clean Si-Co-Si trilayer-terminated CoSi2(111), P atom (bonded to 3 Si and Co of the surface) of reacted PCl3 (split into P (on Co and Si), 2 × Cl (on Si) and Cl (on Co and Si)), coverage 0.91 × 10¹⁴ cm⁻² by PBEsol ΔSCF on r²SCAN+rVV10 geometries (remark: not checked against measurements; other products may be lower) => core-level P 2p3/2 binding-energy shift (relative to P bonded to 3 Cl in gaseous PCl3, after adding the adsorbate-free surface's work function) -5.13 eV
pristine ruthenium (0001) substrate, P atom (bonded to 3 O and C) of intact adsorbed BuPO3H2, coverage 0.63 × 10¹⁴ cm⁻² by PBEsol ΔSCF on r²SCAN+rVV10 geometries (remark: not checked against measurements) => core-level P 2p3/2 binding-energy shift (relative to P bonded to 3 O and C in gaseous BuPO3H2, after adding the adsorbate-free surface's work function) -0.32 eV
gaseous phosphorus pentafluoride (PF5), P atom (bonded to 5 F), isolated molecular species by all-electron r²SCAN ΔSCF on r²SCAN+rVV10 geometries => core-level P 2p3/2 binding-energy shift (relative to P bonded to 3 H in gaseous PH3) 6.91 eV
bare Cu(100), P atom (bonded to 3 H, and to Cu of the surface) of intact adsorbed PH3, coverage 0.99 per nm² by PBEsol ΔSCF on r²SCAN+rVV10 geometries (remark: not checked against measurements) => core-level P 2p3/2 binding-energy shift (relative to P bonded to 3 H in gaseous PH3, after adding the adsorbate-free surface's work function) -1.38 eV